Q: What does LDA give for the (001) surface of PdTe2 (Pa-3) (10.0 Å film)?
A: The WF is 4.84 eV.

Task: estimate the rev-vdW-DF2 result for an isolated sheet of monoclinic ordered PbS0.25Se0.5Te0.25 (Cm) (1 layer) (remark: doubtful).
Answer: ionization potential (IP) 4.66 eV

Q: What does PBEsol give for PbSnSSe (P3m1)?
A: The computed band gap Eg is 0.00 eV.

Q: What does PBEsol give for a (100) slab of orthorhombic Fe3Co (Pmma) (7.9 Å film)?
A: The surface energy σ is 2.77 J m-2.